First-principles data

Formula & System & Functional & Remark & Energy of the transition state with respect to the neutral site plus free H2O [eV] \\
\hline
an O vacancy near the interface of Si4O5N2 on Si(001) & 1.9 Å into the amorphous Si4O5N2 from interface 1, total charge 0, reaction: among the atoms of Si-Si + H2O, a step that breaks Si-Si and O-H and forms Si-H and Si-H & RPBE & one path at one site in one model; a more direct path may be much lower; not checked against measurements & 2.16 \\